DFT results

| Compound | Space group | Functional | Transverse speed of sound in a polycrystal [km/s] | Elastic Debye temperature [K] |
|---|---|---|---|---|
| BeZnSi2Sb2P2 | #5 | PET-OMat-S (machine-learned potential) | 3.152 | 371.4 |